Computed values

Crystal & Space group & Case & Method & Remark & Result \\
\hline
AsFeMn & P-62m & - & r2SCAN meta-GGA & - & mass per unit volume 7.27 g/cm³; energy relative to competing phases 89 meV/atom; cohesive energy 3.79 eV atom⁻¹; electronic density of states at the Fermi level N(E_F) 0.40 per eV per atom \\
Y2Zn17 & R-3m & - & r2SCAN meta-GGA & - & mass per unit volume 7.28 g/cm³; energy relative to competing phases -11 meV/atom; cohesive energy 2.03 eV atom⁻¹; electronic density of states at the Fermi level N(E_F) 0.21 per eV per atom \\
NaCoPO4 & Pnma & (110) surface & r2SCAN+rVV10 & about 0.3 eV less on a face of like energy & electron affinity χ from a semilocal functional 4.36 eV; semilocal ionization energy 6.18 eV \\
Cs3Ca2I2Cl5 & I4/mmm & - & HSE06 hybrid DFT & - & computed energy band gap 5.51 eV \\
FeTi4(110) surface & I4/m & - & RPBE & - & energy of hydrogen adsorption with the revised Perdew–Burke–Ernzerhof (RPBE) functional -1.00 eV; ΔE_OH* (RPBE) -2.21 eV; E_ads(H) − E_ads(OH) (RPBE) 1.21 eV \\
La2Mg2GeO7 & P-421m & - & r2SCAN meta-GGA & - & K_0 111 GPa \\
Hf2LiN3 & Cmcm & neutral N vacancy defect (Vac_N), N-rich & r2SCAN meta-GGA & - & formation energy 2.95 eV \\
Ag16O48ReTa15(010) surface & R-3 & - & r2SCAN meta-GGA & may be polar & surface energy 1.16 J m-2 \\